compound, space group, system, method, remark, result
AgGa2AsTe2, I-4m2, on the lattice of AgIn2AsTe2, sX-LDA, -, calculated band gap 0.00 eV
cubic intermetallic HfAuCoZn, "F-43m, cubic", -, DFT-HSE06, not the ground state, energy of formation -0.46 eV per atom